formula & symmetry & system & functional & remark & net spin moment [μB per atom] \\
\hline
Co$_{2}$Na$_{2}$TeO$_{6}$ & C2/m & - & OFR2 & - & 0.55 \\
ZnPdPr$_{2}$O$_{6}$ & R$\bar{3}$ & - & DFT (PBEsol) & - & 0.40 \\
Cu2GaMnSe4 & I-42m & - & DFT (r2SCAN) & - & 0.50 \\
AgCo$_{2}$Ru$_{2}$ & I4mm & using the Ru$_{2}$Co$_{2}$Cu cell parameters & MGGAC & - & 0.76 \\
V$_{5}$Ba$_{5}$O$_{14}$ & P$\bar{3}$m1 & pressurized to 4 GPa & DFT (r2SCAN) & - & 0.29 \\
Al$_{2}$Co$_{5}$Ti$_{3}$ & P4/mmm & (001)-plane biaxial strain: +1.2% & LDA+SOC & doubtful & 0.00 \\
GaV$_{2}$O$_{6}$ & C2/m & - & optPBE-vdW & - & 0.11 \\
Ru3Co2Rh3 & Pmm2 & +4.5% shear strain between [010] and [001] & SCAN+rVV10 & - & 0.57 \\
AlCuCoRu & P4mm & +4.5% shear, axes [001] and [110] & PBEsol+SOC & - & 0.39 \\
ZrCoMnSi$_{2}$ & I$\bar{4}$m2 & - & DFT (LDA) & - & 0.00 \\
UPd2Ga3 & P6/mmm & - & LDA+SOC & not the ground state & 0.25 \\
MnAu7 & Fm-3m & on the lattice of MnRh7 & DFT (PBEsol) & - & 0.00 \\